[PBE] GaInSc3Zr (No. 156): ΔHf = -0.39 eV atom⁻¹